DFT results

Within r²SCAN+rVV10, Cs2OsBr6 (space group Fm-3m) is found to have a magnetization M of 0.22 μ_B/atom.